Simulation summary

When PbGe4 (I-4m2) is calculated with MACE-MPA-0 (machine-learned potential), the lowest Γ-point phonon frequency excluding acoustic modes (imaginary reported as negative) is 34.90 cm-1.
We ran WC on a freestanding sheet of TiS₂ and found that its lowest Γ-point phonon frequency excluding acoustic modes (imaginary reported as negative) is 162.3 cm-1.
When Hf₄SSe₆Te (Pm) is calculated with PET-MAD-S 1.6+D3(BJ) (machine-learned potential), the lowest Γ-point phonon frequency excluding acoustic modes (imaginary reported as negative) is 19.06 cm-1.
We ran DFT-PBEsol on GeSiO₄ (C222₁) ((010) plane strained biaxially by -1%) and found that its lowest Γ-point phonon frequency excluding acoustic modes (imaginary reported as negative) is 61.96 cm-1.
We ran PBE+D3 on zincblende GaSb (F-43m) (uniaxial strain ε = -0.8% along [001]) and found that its lowest Γ-point phonon frequency excluding acoustic modes (imaginary reported as negative) is 215.0 cm-1.
When ScYN₂ (C2/m) is calculated with DFT-PBE, the lowest Γ-point phonon frequency excluding acoustic modes (imaginary reported as negative) is 91.64 cm-1.
When Sn₅Ge₅Si₂ (Cm) is calculated with GFN1-xTB (tight binding), the lowest Γ-point phonon frequency excluding acoustic modes (imaginary reported as negative) is 10.78 cm-1.
When ZnGeN₂ (R3m) (P = 12 GPa) is calculated with PET-OMAD-S+D3(BJ) (machine-learned potential), the lowest Γ-point phonon frequency excluding acoustic modes (imaginary reported as negative) is 108.2 cm-1.